Calculated properties

formula; space group; case; theory; remark; energy relative to the R3m structure [meV/atom]
2H-SiC; P63mc; started as wurtzite; PBE+D3; doubtful: it includes the strain energy of another functional's geometry; 3.21
4H-SZn; No. 186; -; DFT-PBEsol; -; -0.03
cubic BaO3Ti; -; -; DFT-PBEsol; -; 5.15
ordered Mg0.5Zn0.5O; No. 166; -; rigid-ion Morse (force field); -; -117.8
GeTe; F-43m; -; DFT-PBE; -; 253.1
ordered Cd0.5Zn0.5S; No. 115; -; DFT-r2SCAN; doubtful: it includes the strain energy of another functional's geometry; -14.83
ordered CdSe0.5Te0.5; No. 115; -; revPBE; -; -3.33
orthorhombic KNbO3; -; started as Pm; AM05; doubtful: it includes the strain energy of another functional's geometry; 0.26
4Hc-Se2Ta; No. 186; -; PET-MAD-S 1.6 (machine-learned potential); doubtful: it includes the strain energy of another functional's geometry; -1.34
NaCl-type InSe; -; -; DFT (LDA); doubtful: it includes the strain energy of another functional's geometry; 25.89
zinc-blende Si0.5Sn0.5; -; -; GFN1-xTB (tight binding); -; -10.68
bismuth antimonide BiSb; No. 225; -; PET-MAD-S 1.6 (machine-learned potential); -; 63.29
BiMnO3; P4mm; -; SevenNet-l3i5 (machine-learned potential); doubtful: it includes the strain energy of another functional's geometry; 30.35
GeS4Sb2; No. 119; -; r2SCAN+rVV10; -; 44.99